Q: What does PBEsol+D3(BJ) give for Bi4TeSO12 (C222) (remark: doubtful: it includes the strain energy of another functional's geometry)?
A: The formation energy referenced to the Ccce phases of Bi$_2$TeO$_6$ and Bi$_2$SO$_6$ is 25.11 meV atom⁻¹.